DFT results

Q: What does r2SCAN+rVV10 on r2SCAN geometries give for (111) cleavage through a layer of substitutional Sn on Au sites in cubic Au (Fm-3m, No. 225) (3.39 Sn per nm² or 1 per 4 primitive cells of the plane, neutral cell, cut between atomic planes 2.38 Å apart) (remark: not checked against measurements)?
A: The change in unrelaxed cleavage energy per Sn atom with respect to the pristine crystal is -0.80 eV, the maximum traction under rigid separation (estimated at the r2SCAN peak-traction opening) is 11.8 GPa and the peak traction change Δσ_max/σ_max,0 relative to the pure crystal (estimated at the r²SCAN peak opening) is -22.2 %.